the product complex of the gas-phase silylation Ru(CH2CHCH2)2(cod) + SiH4 → Ru(CH2CHCH2)(SiH3)(cod) + CH3CHCH2, singlet; cod: 1,5-cyclooctadiene
functional: r²SCAN-D4//ωB97X-D3(BJ)
remark: not checked against measurements
enthalpy relative to the separated reactants at 298 K: -22.8 kJ mol⁻¹

reactant complex of the gas-phase abstraction Ru(C2H5)Cp(CO)2 + O → Ru(CH3CH)Cp(CO)2 + OH, in the S = 1 spin state
functional: r²SCAN-D4//ωB97X-D3(BJ)
remark: not checked against measurements
enthalpy relative to the separated reactants at 298 K: -57.1 kJ mol⁻¹

reactant complex of the gas-phase abstraction Ru(chd)(CO)3 + O → Ru(cyclo[CH2CHCHCHCHCH])(CO)3 + OH, triplet; chd: 1,3-cyclohexadiene
functional: ωB97M-V//ωB97X-D3(BJ)
remark: not checked against measurements
enthalpy relative to the separated reactants at 298 K: -108.5 kJ mol⁻¹

an intermediate of the gas-phase silylation IrCl3 + SiH2Cl2 → Ir(SiHCl2)Cl2 + HCl, triplet, whose only reacting bonds are the old Ir-Cl and the new Ir-Si
functional: r²SCAN-D4//ωB97X-D3(BJ)
remark: not checked against measurements; strong spin-orbit coupling is left out
enthalpy relative to the separated reactants at 298 K: -114.3 kJ mol⁻¹

intermediate of the gas-phase oxygen transfer Ru(CO)3 + N2O → RuO(CO)3 + N2, singlet, in which the incoming O or N is bound to a CO's carbon, off the path
functional: PBE0-D3(BJ)//ωB97X-D3(BJ)
remark: not checked against measurements
enthalpy relative to the separated reactants at 298 K: -342.3 kJ mol⁻¹

reactant complex of the gas-phase abstraction Rh(Me-amd)(CO)2 + Br → Rh(CH3NC(CH3)NCH2)(CO)2 + HBr, doublet; Me-amd: N,N'-dimethylacetamidinate
functional: PBE0-D3(BJ)//ωB97X-D3(BJ)
remark: not checked against measurements
enthalpy relative to the separated reactants at 298 K: -143.2 kJ mol⁻¹

product adduct in the gas-phase ligand-exchange reaction of MoO₂Cl₂ with In(CH₃)₃ to give MoO₂(CH₃)Cl and In(CH₃)₂Cl, spin-zero state
functional: ωB97M-V//ωB97X-D3(BJ)
remark: not checked against measurements
enthalpy relative to the separated reactants at 298 K: -115.4 kJ mol⁻¹

entrance-channel complex of the gas-phase Al(C₂H₅)₂F + HF → Al(C₂H₅)F₂ + C₂H₆ protolysis, spin-zero state
functional: PBE0-D3(BJ)//ωB97X-D3(BJ)
remark: not checked against measurements
enthalpy relative to the separated reactants at 298 K: -47.1 kJ mol⁻¹

intermediate of the gas-phase reaction Al(CH3CH(CH3)O)(CH3)2 + Si(OH)3(Si(OH)3) → Al(CH3CH(CH3)O)(Si(OH)3)(CH3) + Si(OH)3(CH3), singlet, whose only reacting bonds are the old Si-Si and the new Si-C; second reactant: a molecular model of an oxygen vacancy, which is an Si-Si bond; surface modeled: silica
functional: ωB97M-V//ωB97X-D3(BJ)
remark: not checked against measurements
enthalpy relative to the separated reactants at 298 K: -123.9 kJ mol⁻¹

an intermediate of the gas-phase addition VOCl3 + BCl3 → V(BCl2O)Cl4, singlet, with both the old and the new bonds
functional: r²SCAN-D4//ωB97X-D3(BJ)
remark: not checked against measurements
enthalpy relative to the separated reactants at 298 K: 35.6 kJ mol⁻¹

IrH(PF₃)₄···CH₃ pre-reaction complex for gas-phase abstraction leading to Ir(PF₃)₄ + CH₄, spin-1/2 state
functional: PW6B95-D3(BJ)//ωB97X-D3(BJ)
remark: not checked against measurements; strong spin-orbit coupling is left out
enthalpy relative to the separated reactants at 298 K: -5.2 kJ mol⁻¹

reactant complex of the gas-phase protolysis Ta((CH3)3CN)(N(CH3)2)3 + CH3OH → Ta((CH3)3CN)(N(CH3)2)2(CH3O) + HN(CH3)2, spin-zero state
functional: PW6B95-D3(BJ)//ωB97X-D3(BJ)
remark: not checked against measurements
enthalpy relative to the separated reactants at 298 K: -26.7 kJ mol⁻¹

RhCl₃···(CH₃)₃CNH₂ reactant complex on the gas-phase protonolysis pathway to Rh((CH₃)₃CNH)Cl₂ + HCl, spin-zero state
functional: PW6B95-D3(BJ)//ωB97X-D3(BJ)
remark: not checked against measurements; a ground state's spin is unsure
enthalpy relative to the separated reactants at 298 K: -176.3 kJ mol⁻¹

intermediate of the gas-phase addition MoO2(acac)2 + BCl3 → MoO(BCl2O)(acac)2Cl, singlet, with both the old and the new bonds; acac: acetylacetonate
functional: ωB97M-V//ωB97X-D3(BJ)
remark: not checked against measurements
enthalpy relative to the separated reactants at 298 K: -15.8 kJ mol⁻¹

the product complex of the gas-phase protolysis HfH2(CH3O)2 + H2 → HfH3(CH3O) + CH3OH, singlet
functional: ωB97M-V//ωB97X-D3(BJ)
remark: not checked against measurements
enthalpy relative to the separated reactants at 298 K: 108.5 kJ mol⁻¹

pre-reaction complex of the gas-phase ligand exchange YCl₃ + SiH(CH₃)₃ → YHCl₂ + SiCl(CH₃)₃, spin-zero state
functional: PW6B95-D3(BJ)//ωB97X-D3(BJ)
remark: not checked against measurements
enthalpy relative to the separated reactants at 298 K: -67.5 kJ mol⁻¹

intermediate in the gas-phase formation of Sn(C₂H₅)Cl and Al(C₂H₅)₂Cl from SnCl₂ and Al(C₂H₅)₃ via ligand exchange, S = 0, new bonds formed and old bonds not yet broken
functional: PW6B95-D3(BJ)//ωB97X-D3(BJ)
remark: not checked against measurements
enthalpy relative to the separated reactants at 298 K: -96.8 kJ mol⁻¹

product adduct in the gas-phase ligand-exchange reaction of InF₃ with TiCl₄ to give InClF₂ and TiCl₃F, spin-zero state
functional: PBE0-D3(BJ)//ωB97X-D3(BJ)
remark: not checked against measurements
enthalpy relative to the separated reactants at 298 K: -207.1 kJ mol⁻¹

the product complex of the gas-phase ligand exchange MoO2Cl2 + Ga(CH3)3 → MoO2(CH3)Cl + Ga(CH3)2Cl, singlet
functional: ωB97M-V//ωB97X-D3(BJ)
remark: not checked against measurements
enthalpy relative to the separated reactants at 298 K: -100.8 kJ mol⁻¹

reactant complex of the gas-phase ligand exchange Ti(N(CH3)2)2Cl2 + SiH3N(CH3)2 → Ti(N(CH3)2)3Cl + SiH3Cl, spin-zero state
functional: r²SCAN-D4//ωB97X-D3(BJ)
remark: not checked against measurements
enthalpy relative to the separated reactants at 298 K: -24.1 kJ mol⁻¹

product adduct in the gas-phase ligand-exchange reaction of Si(CH₃)₂(OCH₃)₂ with Al(CH₃)₃ to give Si(CH₃)₃(OCH₃) and Al(CH₃O)(CH₃)₂, spin-zero state
functional: PBE0-D3(BJ)//ωB97X-D3(BJ)
remark: not checked against measurements
enthalpy relative to the separated reactants at 298 K: -115.0 kJ mol⁻¹

intermediate of the gas-phase ligand exchange Ni(CH2CHCH2)Cp + SiF4 → NiCpF + SiF3CH2CHCH2, S = 0, new bonds formed and old bonds not yet broken
functional: ωB97M-V//ωB97X-D3(BJ)
remark: not checked against measurements
enthalpy relative to the separated reactants at 298 K: 53.6 kJ mol⁻¹

the reactant complex of the gas-phase silylation Cu(iPr-amd) + SiH2Cl2 → Cu(SiHCl2) + HiPr-amd, singlet; HiPr-amd: N,N'-diisopropylacetamidine, iPr-amd: N,N'-diisopropylacetamidinate
functional: ωB97M-V//ωB97X-D3(BJ)
remark: not checked against measurements
enthalpy relative to the separated reactants at 298 K: -85.4 kJ mol⁻¹

the reactant complex of the gas-phase oxidative addition RhCl3 + HF → RhHCl3F, singlet
functional: ωB97M-V//ωB97X-D3(BJ)
remark: not checked against measurements; a ground state's spin is unsure
enthalpy relative to the separated reactants at 298 K: -49.4 kJ mol⁻¹